Simulation summary

Nb1 P1 Ta2, (010) thin film, approximately 14 Å thick, indexed in the ordered unit cell, with V on the outermost Nb sites
functional: DFT-r2SCAN
density of states within about 0.2 eV of the Fermi level: 0.713 states/eV per atom

Al2 La2 Pd1 [C2/m]
functional: DFT-r2SCAN
density of states within about 0.2 eV of the Fermi level: 0.744 states/eV per atom

Cr1 Ir2 Pd1 [R-3m], (11-20) surface plane, 6.7-Å-thick slab
functional: DFT-PBEsol
density of states within about 0.2 eV of the Fermi level: 1.164 states/eV per atom

Ag1 Cu2 Y3 [P4/mmm], (110) surface plane, 9.8-Å-thick slab
functional: DFT (LDA)
density of states within about 0.2 eV of the Fermi level: 0.831 states/eV per atom

C1 Mo1 W1 [P-3m1], (10-10) surface plane, 7.9-Å-thick slab
functional: v2-sregTM
density of states within about 0.2 eV of the Fermi level: 0.664 states/eV per atom

TaWS2Se2 [Cm], sheet, 1 layer
functional: HSE06+D3(BJ)
density of states within about 0.2 eV of the Fermi level: 0.312 states/eV per atom

Ag2In [Cmcm], (001) surface, 9.6 Å film
functional: DFT-PBEsol
density of states within about 0.2 eV of the Fermi level: 0.341 states/eV per atom

Co5 Ta1 [Cmmm]
functional: r²SCAN+rVV10
density of states within about 0.2 eV of the Fermi level: 0.623 states/eV per atom
spin polarisation near the Fermi level: -62.66 %
largest spin moment on one atom: 1.743 μB

Rh4 Sb1 Zn3 [I4/mmm], (100) surface plane, 10.8-Å-thick slab
functional: DFT-HSE06
density of states within about 0.2 eV of the Fermi level: 0.327 states/eV per atom

Cu1 Ga1 Y2 [Fm-3m], (110) surface plane, 4.9-Å-thick slab
functional: DFT-HSE06
density of states within about 0.2 eV of the Fermi level: 0.701 states/eV per atom

Cu7 Pt5 [C2/m], (010) surface plane, 12.1-Å-thick slab
functional: DFT-r2SCAN
density of states within about 0.2 eV of the Fermi level: 0.590 states/eV per atom

Al1 Ni5 [P-62m], (10-10) surface plane, 3.7-Å-thick slab
functional: DFT-HSE06
density of states within about 0.2 eV of the Fermi level: 0.215 states/eV per atom
spin polarisation near the Fermi level: 4.35 %
largest spin moment on one atom: 0.901 μB

C2 Ga2 Mo3 Ti1 [P3m1]
functional: MS1
density of states within about 0.2 eV of the Fermi level: 0.433 states/eV per atom

Mg1 P1 Pd3 [P21/m], (010) surface plane, 7.8-Å-thick slab
functional: DFT-r2SCAN
density of states within about 0.2 eV of the Fermi level: 0.488 states/eV per atom

Ag3 Al2 Zn3 [C2/m]
functional: DFT-PBEsol
density of states within about 0.2 eV of the Fermi level: 0.237 states/eV per atom

Ir4 Ni1 Y5 [P4/mmm], (101) surface plane, 9.8-Å-thick slab
functional: DFT-r2SCAN
density of states within about 0.2 eV of the Fermi level: 0.585 states/eV per atom

Ag6 Sn1 Sr2 [P-3m1], (11-20) surface plane, 11.9-Å-thick slab
functional: DFT-PBEsol
density of states within about 0.2 eV of the Fermi level: 0.414 states/eV per atom

In1 S1 Se1 Zr1 [R3m]
functional: r²SCAN+SOC
density of states within about 0.2 eV of the Fermi level: 0.468 states/eV per atom
mean Fermi velocity: 4.646 10⁵ m/s

Mo1 Ru2 [C2/m], (110) surface plane, 10.5-Å-thick slab
functional: DFT-r2SCAN
density of states within about 0.2 eV of the Fermi level: 0.938 states/eV per atom

PdAuAg4 [C2/m]
functional: HSE12
density of states within about 0.2 eV of the Fermi level: 0.203 states/eV per atom

Al1 Zn1 Zr2 [I4/mmm], (100) surface plane, 6.4-Å-thick slab
functional: HISS
density of states within about 0.2 eV of the Fermi level: 0.620 states/eV per atom

CoTeS [P3m1], sheet, 1 layer
functional: DFT-HSE06
density of states within about 0.2 eV of the Fermi level: 0.266 states/eV per atom

Ni3 Pd1 [R-3m], (11-20) surface plane, 3.9-Å-thick slab
functional: LDA+SOC
density of states within about 0.2 eV of the Fermi level: 1.963 states/eV per atom
largest spin moment on one atom: 0.809 μB
largest orbital moment on one atom, in size: 0.067 μB

Al6 Co1 Ga2 [Immm], (100) surface plane, 8.2-Å-thick slab
functional: DFT-r2SCAN
remark: doubtful
density of states within about 0.2 eV of the Fermi level: 0.373 states/eV per atom